Simulation summary

r²SCAN predicts that interstitial O in amorphous InGaZnO4 (cooling rate of 3 × 10¹² K/s) (charge 0, as a peroxide ion, with O bonded to Ga at 1.98 Å, In at 2.13 Å, and O bonded to Zn at 2.01 Å, In at 2.23 Å) (remark: a learned potential made the glass) has an interatomic distance in the O–O bond of 1.485 Å, a harmonic wavenumber of the highest localised defect vibration (host immobilised) of 876 cm⁻¹ and an average net Bader charge on that O of -0.72 e.